SevenNet-l3i5 (machine-learned potential) gives F5 Ga1 Sn1 (space group Immm) a formation energy per atom of -2.5 eV/atom.